crystal  space group  system  functional  remark  result
tetragonal TiW₂Al₅  P4/mmm  +1% uniaxial strain along [110], other dimensions held  DFT (r2SCAN)  -  density of states N(E) averaged over approximately E_F ± 0.2 eV 0.552 states/eV per atom; energy difference ΔE with respect to the unstrained lattice 1.429 meV/atom; uniaxial stress (+ tensile, − compressive) 3.169 GPa
NbMoWReSe8  Pmm2  +1.5% biaxial strain in the (010) plane  r2SCAN+D3(BJ)  -  distance from selenium to the furthest atom in its first coordination sphere 2.586 Å; out-of-plane strain normal to (010) -0.352 %
trigonal Mn₂N  P3̄1m  spins 120° order  WC  doubtful  ΔE vs. the calculation with initially parallel spins -26.05 meV per Mn atom
monoclinic Si₃CSe₈  C2  -  PBEsol+D3(BJ)  -  m_e* 0.88 m₀
Ca3Ga3Si2SbO14  P321  +1.5% biaxial strain in the (0001) plane  SevenNet-l3i5 (machine-learned potential)  -  volume 13.1 Å3/atom
NiAs-type NiS  -  -1.5% biaxial strain in the (0001) plane  PET-OMAD-S (machine-learned potential)  -  energy difference ΔE with respect to the unstrained lattice 1.958 meV/atom; mean in-plane stress σ_∥ (positive = tensile) -1.964 GPa
NaCuMnTeSe  P3m1  -  PBEsol+DMFT  -  calculated band-gap energy 1.07 eV
monoclinic Ag₄AlGa₃Te₈  C2  -  DFT (PBEsol)  -  formation energy per atom -0.24 eV per atom
tetragonal Sr₄In₃AuN₄  I4mm  -  DFT (PBEsol)  -  density of states N(E) averaged over approximately E_F ± 0.4 eV 0.377 states/eV per atom
orthorhombic In₈P₇As  Fmm2  -  DFT (r2SCAN)  -  formation energy per atom -0.37 eV per atom
Sn₂HfS₆  -  two-dimensional structure, on the lattice of Sn2PtS6  MS0  -  calculated band-gap energy 1.58 eV
cubic Rb₃PoF  Pm3̄m  -  hybrid DFT (HSE06)  -  calculated band-gap energy 2.37 eV